Calculated properties

Crystal & Space group & Functional & Result & observed \\
\hline
α-Fe2O3 & R-3c, #167 & DFT-PBEsol & shear modulus 75 GPa; elastic modulus 198 GPa & shear modulus 91 GPa (hematite, 298 K), Young's modulus 275 GPa (hematite) \\
GaLa4RuTe2 (01-18) & R-3m, #166 & DFT-r2SCAN & electron work function 3.4 eV & - \\